Within RPBE on rescaled PBEsol geometries, the close-packed steps (A and B in turn) on the (0001) surface of Co [P63/mmc] (unreconstructed, one layer high, from the vicinal (0 1 -1 10) surface with terraces 10.6 Å wide, mean of two alternating steps) (remark: the same calculation in r2SCAN+rVV10 missed its lab check) is found to have an energy to form one repeat length of step edge of 392 meV and a step energy per unit length of 155.9 meV/Å.